compound  space group  system  method  remark  result
cubic Rh₂CuGe  Fm3̄m  -  r²SCAN  -  volume 13 A^3/atom
tetragonal Pt₂O₃Cl₂  I4₁  -  r²SCAN  -  magnetization M 0.0 μB/atom
monoclinic NaBaScSi₂O₇  P2₁/m  -  r2SCAN with spin-orbit coupling, ΔSCF scaled to measurement  -  Pb²⁺ ¹S₀ → ³P₁ (A band) absorption energy 5.29 eV
tetragonal CeZrSb  P4/nmm  -  r2SCAN+rVV10  -  volume 27 A^3/atom
cubic Au₃NbSe₄  P4̄3m  -  derived from our DFT code (HSE06), and from the study of doping limits (r2SCAN+rVV10, against HSE06's band edges)  -  energy span from the hole-doping limit to the electron-doping limit 1.05 eV
monoclinic Ca₃Al₂P₄  C2/c  -  r²SCAN  -  enthalpy of formation -1.2 eV atom⁻¹
cubic NaLiPtSn  F4̄3m  -  r²SCAN  -  volume 18 A^3/atom
GaAs:Be ([Be] = 10^18.45 cm⁻³, growth temperature 830 °C, anion share 0.33)  -  -  Ours   (r2SCAN)  an upper limit  log₁₀ of the charge carried by compensating defects in e per cm³ 12
CuAlO₂:Mg ([Mg] = 10^20.7 cm⁻³, growth temperature 1100 °C, anion share 0.55, Cu share 1)  -  -  VASP (PBEsol with hybrid band edges)  -  log₁₀ of the charge carried by compensating defects in e per cm³ 17.66; base-10 logarithm of the equilibrium solubility in cm⁻³ 20.92; solute supersaturation Δμ -0.113 eV
NiAs-type IrSn  -  -  GGA-PBE  -  magnetization M 0.0 μB/atom
tetragonal CsRh₄Pb₄  I4/m  -  GGA-PBE  -  enthalpy of formation 0.1 eV atom⁻¹
Zr2RePd  Fm-3m  (331) surface  r2SCAN+rVV10  -  surface energy per unit area 2.3 J m-2
orthorhombic HoRhZn  Pnma  -  r²SCAN  4f moments left out  magnetization M 0.0 μB/atom
trigonal Ta₂CTe₂  P3̄m1  -  r²SCAN  -  volume 20 A^3/atom
SiC: 4H-SiC with 3 Si added and 2 C removed, structure 995971  -  -  Ours   (PBEsol)  -  ΔE vs. initial structure 0.33 eV
rhombohedral Tb₃Al₆C₆H₂  R3̄m  -  r²SCAN  -  volume 12 A^3/atom
N-wollastonite (YSiO₂N)  C2/c  -  r²SCAN  -  magnetization M 0.0 μB/atom
tetragonal BaMnCuP₂  I4̄m2  -  r2SCAN+rVV10  -  magnetization M 0.8 μB/atom
CaAl2O(BO3)2  R-3c  -  r²SCAN  -  magnetization M 0.0 μB/atom
antiperovskite Ca₃SnO  Pm3̄m  -  r2SCAN+rVV10  -  theoretical density 3.83 g/cm^3; energy relative to the most stable decomposition products -67 meV atom⁻¹; cohesive energy Ec 4.44 eV atom⁻¹
hexagonal InGaO₃  -  neutral v_O, O-rich  r²SCAN  -  formation energy E_f 4.7 eV
CaBe2P2  P-3m1  -  r²SCAN  -  theoretical minimum vertical gap between the valence and conduction bands 1.74 eV
HS–Si–NH–Si–Cl dimer under +0.5% strain  -  -  r2SCAN ΔSCF with a full core hole  -  N 1s chemical shift -1.02 eV; Si(2p) core-electron binding energy shift at the right atom 1.34 eV
tetragonal Zn₂GeSe₄(100) surface  I4̄  -  HSE06, with the vacuum from r2SCAN+rVV10  -  HSE06 E_vac − E_VBM at the most stable surface 7.11 eV; E_vac − EC (HSE06) 5.06 eV